hexagonal ordered Si0.5Sn0.5 in P-6m2, pressure: 1 GPa | HSE06 | cell volume per atom: 26.6 Å³/atom
rhombohedral In3GaSbAs3 in R3m | GAM | cell volume per atom: 31.1 Å³/atom
Mg4RhCu in P4/mmm | WC | density of states within about 0.2 eV of the Fermi energy: 0.289 states/eV per atom
monoclinic CuInSb in P2_1/m | optB86b-vdW | density of states within about 0.2 eV of the Fermi energy: 0.410 states/eV per atom